PBEsol predicts that the (100) surface of Co2NiSi6 in I4/mmm (7.5-Å-thick slab) has a surface energy of 1.9 J m-2.
PBE gives the (100) surface of TaNiAl2 in I-4m2 (5.6-Å-thick slab) (remark: doubtful: it includes the strain energy of another functional's geometry) a surface energy of 1.9 J m-2.